At the DFT-HSE06 level, interstitial Ta in β-Si3N4 in P63/m (charge +1, spin 1, about S6 symmetry, nucleus: N with 3 Si at 1.73 to 1.74 Å, 3.29 Å from the atom with the most spin, mean of 6 alike) shows a principal component of A(¹⁴N) with the smallest absolute value of 1.43 MHz, an intermediate-magnitude principal value of the ¹⁴N hyperfine tensor of 1.44 MHz, a largest-magnitude principal component of the nitrogen-14 hyperfine interaction of 2.85 MHz and a core contribution to A_iso(¹⁴N) of -0.30 MHz.